- single K atom on freestanding graphene with an alternating N/O-substituted divacancy of 4 rim atoms, at the highest point of the minimum-energy path through the sheet: r2SCAN+rVV10 (remark: the top is a crossing of two electronic states) distance from the sheet's mid-plane 0.00 Å, Bader charge of K 0.82 e, atomic moment of potassium by Hirshfeld analysis 0.00 μB, total magnetization 0 μB, closest K–N distance 2.23 Å, closest K–O distance 2.27 Å
- silanol-terminated alpha-cristobalite SiO2 (101) surface, 4.9 OH nm⁻², all single silanols, etch step (*O)SiF3 + HF(g) → *OH + SiF4(g) (HF breaking the last Si-O back bond, with a neighbouring group of the surface as the proton's relay; once the site has reacted with 2 HF), surface area of 1.63 nm² per cell: rev-vdW-DF2//r2SCAN+rVV10 (remark: r2SCAN+rVV10 missed its lab check on barriers) intrinsic activation energy (relative to the adsorbed reactant) 1.76 eV, energy of the TS referenced to the separated reactants 1.09 eV, reverse barrier height referenced to the adsorbed products 1.54 eV
- t-phase Hf0.5Zr0.5O2 (P42/nmc) with 6.25% Ca (cation-site basis) and 3.12% compensating O vacancies (O-site basis), coherent with the (001) plane of the polar phase at +2% biaxial strain, in its own most stable orientation, one SQS supercell (Hf15Zr15Ca2O62): PBEsol (remark: not checked against measurements; the tetragonal cell is distorted, and is tetragonal only on average) one third of the trace of the optical dielectric tensor 5.14
- bare anatase TiO2(001): r2SCAN ΔSCF on r2SCAN+rVV10 geometries (remark: the real surface's full reconstruction is left out; the substrate's Ti line converged slowly; its calibration, in a metal, may not carry over) EB(Ti 2p3/2) (interior site ~4 Å deep, E_vac = 0, calibrated to one experimental line) 462.88 eV
- H transfer from adsorbed CHCHCHCHCH to the Ni/Si-terminated NiSi(010) surface (unit cell with b < a < c) to give CHCHCHCCH* and H*: harmonic transition-state theory on rev-vdW-DF2 (remark: this method missed its lab check on barriers; the surface itself rearranges) log10 of the forward rate coefficient in s⁻¹ at 200 °C 2.4, log10 of the forward rate coefficient in s⁻¹ at 300 °C 4.4, log10 of the forward rate coefficient in s⁻¹ at 400 °C 5.9
- CHNH2* dissociation to CHNH* + H* at the (111) surface of iridium: optB88-vdW//rev-vdW-DF2 (remark: not checked against measurements) energy of reaction with all species adsorbed separately 0.06 eV
- cubic boron monoarsenide, interstitial chlorine atom: r²SCAN (remark: this charge state isn't settled) Cl–B nearest-neighbour bond length for charge 0 1.80 Å
- gas-phase reaction WCl6 → WCl5 + Cl: a collision-limit estimate on ωB97M(2)//PBE0-D3(BJ) (remark: not checked against measurements; spin-orbit coupling is treated only roughly) log10(k∞,max/s⁻¹) at 200 °C -4.6, log10(k∞,max/s⁻¹) at 300 °C -0.7, log10(k∞,max/s⁻¹) at 400 °C 2.0